Calculated properties

crystal & method & remark & result \\
\hline
P4/mmm TiAl(101) on Pnma SnSe(100) & r2SCAN+rVV10 with HSE06 band edges & this method failed a lab check: a barrier's change between two metals on one substrate & n-type Schottky barrier 0.500 eV; p-type Schottky barrier 0.483 eV \\
cubic Cu(111)/rhombohedral LiTaO3(11-20) Schottky contact & r2SCAN+rVV10 with HSE06 band edges & this method failed a lab check: a barrier's change between two metals on one substrate & n-type Schottky barrier 1.07 eV; p-type Schottky barrier 4.18 eV \\
cubic ZrRu(110)/cubic CdTe(110) Schottky contact & r2SCAN+rVV10 with HSE06 band edges & this method failed a lab check: a barrier's change between two metals on one substrate & n-type Schottky barrier 0.0533 eV; p-type Schottky barrier 1.24 eV \\
Cr(110) on In2O3(110) (bixbyite structure) & r2SCAN+rVV10 with HSE06 band edges & - & n-type Schottky barrier -0.601 eV \\
Ta(110) on Hf-terminated orthorhombic perovskite-structured SrHfO3(010) & r2SCAN+rVV10 with HSE06 band edges & - & n-type Schottky barrier 1.89 eV \\
rhombohedral Y2C(0001)/rhombohedral MoS2(0001) Schottky contact & r2SCAN+rVV10 with HSE06 band edges & this method failed a lab check: a barrier's change between two metals on one substrate & n-type Schottky barrier 0.735 eV; p-type Schottky barrier 0.676 eV \\
cubic LuMg(111)/monoclinic La2Si2O7(001) Schottky contact, fit 2 & r2SCAN+rVV10 with HSE06 band edges & this method failed a lab check: a barrier's change between two metals on one substrate & n-type Schottky barrier 1.48 eV; p-type Schottky barrier 5.47 eV \\
CdS(0001) contacted by Ni2Si & r2SCAN with HSE06 band edges & this method failed a lab check: a barrier's change between two contacts on one III–V crystal; this method failed a lab check: a barrier's change between two nitrides or other such compounds on Si or Ge & n-type Schottky barrier -0.0642 eV; p-type Schottky barrier 2.23 eV \\
cubic Mo(111)/trigonal BaMg2As2(0001) Schottky contact & r2SCAN+rVV10 with HSE06 band edges & this method failed a lab check: a barrier's change between two metals on one substrate & n-type Schottky barrier 0.208 eV; p-type Schottky barrier 1.37 eV \\
Cd2SeTe(110) contacted by PtGa2 & r2SCAN with HSE06 band edges & this method failed a lab check: a barrier's change between two contacts on one III–V crystal; this method failed a lab check: a barrier's change between two nitrides or other such compounds on Si or Ge & n-type Schottky barrier -0.000683 eV; p-type Schottky barrier 1.10 eV \\
cubic NiAl(110)/rhombohedral Ag3AsSe3(11-20) Schottky contact & r2SCAN+rVV10 with HSE06 band edges & this method failed a lab check: a barrier's change between two metals on one substrate & n-type Schottky barrier 0.944 eV; p-type Schottky barrier 0.403 eV \\
a-Al0.9Si0.1O1.55/4H-SiC interface & r2SCAN with hybrid band edges & a learned potential made the glass; this method failed a lab check: barrier for electrons & electron barrier from the semiconductor into the insulator 1.22 eV \\
Hf(0001) on orthorhombic perovskite-structured LaScO3(010) & r2SCAN+rVV10 with HSE06 band edges & - & n-type Schottky barrier 1.81 eV \\
SiGe(001) contacted by HfGe2 & r2SCAN with HSE06 band edges & - & n-type Schottky barrier 0.584 eV; p-type Schottky barrier 0.451 eV \\
InAlAs2(110) contacted by HfB2 & r2SCAN with HSE06 band edges & this method failed a lab check: a barrier's change between two contacts on one III–V crystal; this method failed a lab check: a barrier's change between two nitrides or other such compounds on Si or Ge & n-type Schottky barrier 0.533 eV; p-type Schottky barrier 0.827 eV \\
cubic NiAl(110)/tetragonal AgAlTe2(110) Schottky contact & r2SCAN+rVV10 with HSE06 band edges & this method failed a lab check: a barrier's change between two metals on one substrate & n-type Schottky barrier 0.848 eV; p-type Schottky barrier 1.11 eV \\